[GGA-PBEsol] trigonal intermetallic Mg₆Pd₂Zn [P3̄m1, no. 164], Ag_Mg center (next to 3 Mg, 3 Pd and 1 Zn), substituted fraction x = 1/24 (remark: doubtful: the cell, or its vacuum, may be too small for this result): substitution energy = -0.19 eV
[AM05] cubic intermetallic Nb₆NiAu [Pm3̄, no. 200], Co_Ni center, substituted fraction x = 1/4 (remark: doubtful: it includes the strain energy of another functional's geometry): substitution energy = 0.02 eV
[GGA-PBEsol] NbB2 [P-3m1], Cl substituting for B, 1 in 36: substitution energy = 8.23 eV
[r²SCAN] rhombohedral potassium strontium tin chloride K₂SrSnCl₆ [R3, no. 146], Na_K center (site 2 of 2), substituted fraction x = 1/6: substitution energy = 0.44 eV
[LDA] orthorhombic titanium molybdenum germanide TiMo₂Ge₆ [C222, no. 21], Si_Ge center (next to 5 Ge, 2 Mo and 3 Ti), substituted fraction x = 1/24 (remark: doubtful: it includes the strain energy of another functional's geometry): substitution energy = -0.33 eV
[GGA-PBEsol] BaMg2Au [R3m], Cd substituting for Au, 1 in 8 (remark: doubtful): substitution energy = 1.14 eV
[SevenNet-0 (machine-learned potential)] cubic titanium nickel germanide Ti₄Ni₇Ge₆ [Im3̄m, no. 229], Zn_Ni center (6-fold site), substituted fraction x = 1/14: substitution energy = 1.11 eV
[HSE06] orthorhombic SiBi₃S₆ [Cmc2₁, no. 36], Sb_Si center, substituted fraction x = 1/4: substitution energy = 0.29 eV
[r²SCAN] trigonal molybdenum phosphide MoP [P3m1, no. 156], Gd_Mo center, substituted fraction x = 1/18: substitution energy = 0.77 eV
[HSE06] rhombohedral cesium lanthanum telluride CsLaTe₂ [R3̄m, no. 166], Bi_Te center, substituted fraction x = 1/14: substitution energy = 2.82 eV
[LDA] triclinic cesium manganese tin telluride Cs₂MnSnTe₄ [P1̄, no. 2], Cu_Mn center, substituted fraction x = 1/4 (remark: doubtful: it includes the strain energy of another functional's geometry): substitution energy = 0.51 eV
[MACE-MPA-0+D3(BJ) (machine-learned potential)] monoclinic KLaGeSe₄ [P2₁, no. 4], Br_Se center (site 4 of 4), substituted fraction x = 1/16: substitution energy = -0.23 eV
[PET-OMat-S (machine-learned potential)] Ni3Zn4 [P63/m], Al substituting for Zn (next to 9 Ni and 3 Zn), 1 in 16: substitution energy = -0.82 eV
[GGA-PBEsol] triclinic yttrium rhodium germanide Y₃RhGe₃ [P1̄, no. 2], In_Ge center (next to 1 Ge, 3 Rh and 5 Y), substituted fraction x = 1/12: substitution energy = 1.17 eV
[GGA-PBEsol] Mg2CdZnS4 [I-42m], Ga substituting for Cd, 1 in 4: substitution energy = 1.03 eV
[LDA] cubic intermetallic TiFeIrGa [F4̄3m, no. 216], Pt_Ir center, substituted fraction x = 1/8 (remark: doubtful: it includes the strain energy of another functional's geometry): substitution energy = 0.46 eV
[r²SCAN+D3(BJ)] tetragonal magnesium cadmium zinc sulfide Mg₃Cd₃Zn₂S₈ [P4̄, no. 81], Li_Mg center (site 1 of 2), substituted fraction x = 1/6: substitution energy = 2.18 eV
[r²SCAN] orthorhombic InGaPAs [P222₁, no. 17], Sb_As center, substituted fraction x = 1/8: substitution energy = 0.66 eV
[PET-OMat-S (machine-learned potential)] cubic intermetallic TiCoNiGa [F4̄3m, no. 216], W_Ti center, substituted fraction x = 1/8: substitution energy = 1.84 eV
[rVV10] monoclinic titanium sulfide TiS₃ [P2₁/m, no. 11], Pd_Ti center, substituted fraction x = 1/8: substitution energy = 4.33 eV
[r²SCAN] MgPt6Pd [Fm-3m], Al substituting for Mg, 1 in 4: substitution energy = -0.08 eV
[r²SCAN+D3(BJ)-ATM] cubic intermetallic SrYIr₄ [F4̄3m, no. 216], Na_Sr center, substituted fraction x = 1/4: substitution energy = 0.70 eV
[GGA-PBEsol] HfNi2ZnAl4 [I4/mmm], Ta substituting for Hf, 1 in 4: substitution energy = 0.45 eV
[HSE06] orthorhombic CoNi₃Ge₂Si₂ [Amm2, no. 38], Al_Co center, substituted fraction x = 1/4: substitution energy = 1.37 eV
[GGA-PBEsol] hexagonal intermetallic Mg₂Rh [P6̄2m, no. 189], Ag_Mg center (12-fold site), substituted fraction x = 1/18: substitution energy = 0.56 eV
[LDA] ScAlO3 perovskite [Pnma], Mo substituting for Al, 1 in 8 (remark: doubtful: it includes the strain energy of another functional's geometry): substitution energy = 5.61 eV
[HSE06] Nb2Mo2S3Se5 [P3m1], As substituting for Se (site 2 of 5), 1 in 15 (remark: doubtful: it includes the strain energy of another functional's geometry): substitution energy = 1.63 eV
[GGA-PBEsol] tetragonal intermetallic Ti₃Pd₅ [P4/mmm, no. 123], Ge_Ti center (next to 10 Pd and 4 Ti), substituted fraction x = 1/12: substitution energy = 0.86 eV
[r²SCAN] trigonal palladium tin telluride Pd₆SnTe₂ [P31m, no. 157], Br_Te center, substituted fraction x = 1/12 (remark: doubtful: it includes the strain energy of another functional's geometry): substitution energy = 0.80 eV
[OFR2] orthorhombic intermetallic Ca₂MgAu₃Al₄ [C222, no. 21], Ga_Al center (site 1 of 3), substituted fraction x = 1/12 (remark: doubtful: it includes the strain energy of another functional's geometry): substitution energy = 0.23 eV
[HSE06+D3(BJ)] monoclinic As₂O₃ [C2, no. 5], Pb_As center, substituted fraction x = 1/12: substitution energy = 2.06 eV
[r²SCAN+SOC] triclinic In₄Ga₂N₅As [P1, no. 1], Si_Ga center (4-fold site), substituted fraction x = 1/4 (remark: doubtful: it includes the strain energy of another functional's geometry): substitution energy = -0.03 eV